Computed values

Compound  Symmetry  Case  experiment  Functional  Remark  Result
La12Ni23Rh36Au  P-6m2  -  -  DFT-r2SCAN  -  bulk modulus B 175 GPa
BaSrGdBiO6  P-1  -  -  DFT-HSE06  -  calculated min. direct gap 3.85 eV
BaSn3O4  P-3m1  -  -  DFT-r2SCAN  -  ρ 4.94 g/cm^3; energy relative to the most stable decomposition products 216 meV/atom; cohesion energy 4.57 eV per atom
ScZr3N4  Pm-3m  boron at an interstitial site (B_i)  -  DFT-r2SCAN  -  change in total cell magnetisation on addition of one boron atom 0.00 Bohr magnetons
Sr2Pd7ZnP3  I-4m2  -  -  DFT-r2SCAN  -  magnetic moment 0.0 μB per atom
Ba2Mg(AsO4)2  P21/c  silver at an interstitial site (Ag_i)  -  DFT-r2SCAN  may include the filling of a band  Eb of one added Ag atom -3.05 eV
4H-silicon carbide  P63mc  oxygen substituting for carbon (OC)  -  the study of a defect in HSE06 (with r2SCAN's lattice and size correction)  -  HSE06 donor charge transition level below the conduction band minimum 0.62 eV; HSE06 depth of the defect's deepest level from the nearer band edge 1.03 eV
Ba2Cu4ThO8  Cmmm  -  -  DFT-r2SCAN  -  modulus of rigidity 51 GPa; tensile modulus 134 GPa
Mg4Hg3Ga(110)  P4/mmm  -  -  the study of adsorption in BEEF-vdW (on RPBE's structures)  -  σ_BEEF-vdW(ΔE_ads(Cl)) 0.24 eV
TaNb2Au  Ama2  (110) surface  -  the study of adsorption in HSE06+D4 (starting from r2SCAN's structures)  -  adsorption energy of hydrogen from HSE06 with the D4 dispersion correction -1.30 eV; CH3 adsorption energy (HSE06+D4) -0.53 eV; ΔΔE_ads(H − CH3) with the D4-corrected HSE06 hybrid functional -0.77 eV
Ca3UO6 (tricalcium uranate)  R-3  -  Ca3UO6 (phase not stated): formation enthalpy -3305.4 kJ/mol (298.15 K, solution calorimetry)  DFT-r2SCAN  -  formation energy per atom -3.4 eV per atom
Dy2BiFeO7  Imma  -  -  r2SCAN+U  -  OH adsorption free energy 1.95 eV